Calculated properties

| formula | symmetry | case | method | remark | result |
|---|---|---|---|---|---|
| Ta-Ti-W-Mo compound TaTiWMo5 | P42/mmc | - | PBEsol | - | density of states within about 0.4 eV of the Fermi level 0.639 states/eV per atom; shear modulus (Hill average) 105.6 GPa; Young's modulus (Hill average) 278.6 GPa; elastic constant C11 440.8 GPa; elastic constant C12 161.7 GPa; elastic constant C13 163.5 GPa |
| NbMoN | P4/nmm | - | r2SCAN | - | density of states within about 0.4 eV of the Fermi level 0.301 states/eV per atom |
| skutterudite rhodium triphosphide | - | Ag dopant on a Rh site (AgRh), substituted fraction x = 1/8 | r2SCAN | - | density of states within about 0.4 eV of the Fermi level 0.177 states/eV per atom |
| Cs2U2O7 (cesium diuranate) | C2/m | neutral U vacancy (VU), supercell size: 33 atoms | r2SCAN | - | largest spin moment on one atom 0.385 μB |
| Ta-Nb-Al compound TaNb2Al | P4/mmm | (110)-oriented surface, 4.8 Å thin film | HSE06 | - | density of states within about 0.2 eV of the Fermi level 0.790 states/eV per atom |
| Sr-La-Pt compound SrLa4Pt4 | - | (100) film, approximately 10 Å thick, indexed in the unit cell of the ordered structure | HSE06 | - | work function 2.94 eV |
| Ca-Au-Al compound CaAuAl | P4/nmm | (100)-oriented surface, 19.3 Å thin film | r²SCAN+SOC | - | density of states within about 0.2 eV of the Fermi level 0.477 states/eV per atom |
| KTlCl4 | I41/a | (001) surface, 3.8 Å film | HSE12s | - | calculated band gap 4.76 eV |
| Ir5CuAl4 | P4/mmm | (110) surface, 4.2 Å film | LDA | doubtful: it includes the strain energy of another functional's geometry | surface energy 2.85 J/m2 |
| cesium yttrium fluoride CsY2F7 | Cmmm | neutral F vacancy (VF) (site 2 of 3), 40-atom cell, chemical potentials of the pure elements | r2SCAN | - | defect formation energy 6.90 eV |
| indium aluminum antimonide In6AlSb7 | Cm | Pb dopant on an In site (PbIn) (site 4 of 6), substituted fraction x = 1/18 | LDA | doubtful: it includes the strain energy of another functional's geometry | substitution energy 0.95 eV |
| K2MgH3F | Immm | (010) surface, 10.1 Å film | HSE06 | - | surface energy 0.38 J/m2 |
| CdHg3Te4 | R3m | (11-20) surface, 4.6 Å film | LDA | - | electron affinity 3.58 eV |
| VNi6Si | P4/mmm | Pt substituting for Ni (next to 8 Ni and 4 Si), 8.33% Pt | HSE06 | doubtful: the average over energy may be far from the value at the Fermi level itself, and can even change the other way | density of states within about 0.4 eV of the Fermi level 0.485 states/eV per atom |
| magnesium iridium silicide Mg2Ir2Si | P4/mbm | (100)-oriented surface, 12.2 Å thin film | r2SCAN | - | surface energy 1.92 J/m2 |
| La-Nb-Fe compound LaNb2Fe9 | C2/m | Ta dopant on a Nb site (TaNb), substituted fraction x = 1/6 | r2SCAN | - | density of states within about 0.4 eV of the Fermi level 0.768 states/eV per atom; spin polarisation near the Fermi level -9.40 %; net spin moment of the cell 55.95 μB; largest spin moment on one atom 2.720 μB |
| lead tin sulfide Pb4SnS5 | C2/m | (010)-oriented surface, 4.1 Å thin film | r2SCAN | - | surface energy 0.18 J/m2 |
| BiCaS2Br | C2/m | (010)-oriented surface, 6.0 Å thin film | HSE06 | - | calculated smallest direct gap 2.391 eV |
| Tl8S2TeSe | P-1 | - | PBEsol | - | volume 30.8 Å³/atom |
| Ti2Pt9In | P4/mmm | Mo substituting for Ti, 1 in 4 | TM | - | density of states within about 0.4 eV of the Fermi level 0.530 states/eV per atom; spin polarisation near the Fermi level 6.95 %; net spin moment of the cell 0.655 μB; largest spin moment on one atom 0.468 μB |
| ZnTi4GeC2 | P-6m2 | F dopant on a C site (FC), substituted fraction x = 1/8 | HSE06 | - | density of states within about 0.4 eV of the Fermi level 0.331 states/eV per atom |
| PtAuAg2 | Pmm2 | - | HSEsol | - | density of states within about 0.4 eV of the Fermi level 0.267 states/eV per atom |
| AuAl7 | Fm-3m | Zn substituting for Al (next to 12 Al), 1 in 56 | r2SCAN | - | lattice constant a 7.981 Å; mean distance from the doped site to its 12 nearest neighbours 2.813 Å; change in volume per atom -0.005 % |
| Hf3ZrTi4Ge4 | Amm2 | - | PET-OMat-S (machine-learned potential) | - | bulk modulus 128 GPa |